Y,V-codoped polar orthorhombic ZrO$_{2}$ (Pca2₁) with 9.38% Y and 9.38% V on the cation sites, stress-free, one quasi-random Zr26Y3V3O64 cell | r²SCAN+rVV10 (remark: the polar phase is strongly distorted) | d$_{polar}$, anion average, referenced to fluorite sites: 0.192 Å
polar orthorhombic ZrO$_{2}$ (space group Pca2_1) with 12.5% of the cations replaced by V and 6.25% of the anions replaced by N, stress-free, one quasi-random Zr28V4O60N4 cell | r²SCAN+rVV10 (remark: the polar phase is strongly distorted; a more distorted form of the stress-free polar phase is lower) | d$_{polar}$, anion average, referenced to fluorite sites: 0.174 Å